First-principles data

| Compound | Symmetry | Theory | Elastic constant C33 [GPa] | Elastic constant C44 [GPa] | ν (Hill average) |
|---|---|---|---|---|---|
| Ba2Sc2O5 | P4/mmm | DFT-r2SCAN | 163.3 | 53.68 | 0.312 |